Calculated properties

With PBEsol on HSE06 geometries, we obtain for a vacancy on the nitrogen sublattice neighboring a gallium atom occupying an aluminum lattice site (VN–GaAl) in 2H-aluminium nitride (charge +2, spin 1/2, about Cs symmetry, nucleus: Al with 4 N at 1.87 to 1.92 Å, 6.35 Å from the atom with the most spin, mean of 2 alike) (remark: rough, as it's sensitive to the k-mesh; the isotropic part lacks core polarization) a ²⁷Al isotropic hyperfine coupling constant of 10.1 MHz and a ²⁷Al dipolar hyperfine coupling b (A∥ = a_iso + 2b) of 0.45 MHz.